DFT results

Ag2Zn8Al3 in P2/m was studied in r2SCAN, where its imaginary part of the interband dielectric function at 0.5 eV equals 193, its imaginary part of the interband dielectric function at 0.75 eV equals 127, its imaginary part of the interband dielectric function at 1 eV equals 73, its imaginary part of the interband dielectric function at 1.25 eV equals 42, its imaginary part of the interband dielectric function at 1.5 eV equals 29 and its imaginary part of the interband dielectric function at 2 eV equals 25.